Simulation summary

Crystal  Space group  Case  Theory  Atomic volume [Å³/atom]
CsKCu2C4  P4/mmm  +1.5% biaxial strain in the (001) plane  PET-OMat-S (machine-learned potential)  27